Formula  Space group  Case  Method  Remark  Relaxation energy in charge state +1, from the equilibrium geometry of charge state 0 [eV]  Huang–Rhys factor in charge state +1, starting from the geometry of charge state 0  Effective phonon energy at charge +1, +1/0 configuration coordinate [meV]  Relaxation energy in charge state 0, from the equilibrium geometry of charge state +1 [eV]  Huang–Rhys factor in charge state 0, starting from the geometry of charge state +1  Effective phonon energy at charge 0, +1/0 configuration coordinate [meV]
monoclinic ZrO2  -  substitutional platinum on the zirconium site, total magnetic moment 1 μB for q = +1 and 0 μB for q = 0  HISS  such values missed their lab check  1.11  29  32  1.15  28  36
wurtzite GaN  P6_3mc, hexagonal  lithium–oxygen defect pair (Li_Ga–O_N), total magnetic moment 2 μB for q = +1 and 1 μB for q = 0  HISS  such values missed their lab check  0.79  19  36  0.95  19  46